Simulation summary

potassium azide (R3̄m, rhombohedral)
functional: RPA@r²SCAN
remark: doubtful: it includes the strain energy of another functional's geometry
formation enthalpy: 0.0 eV atom⁻¹
experiment: KN3 (I4/mcm): formation enthalpy = -0.33 kcal/mol, or -0.00358 eV/atom

SnTaCa₂O₆ (R3, rhombohedral)
functional: MACE-MPA-0 (machine-learned potential)
V/N: 14 Å³ per atom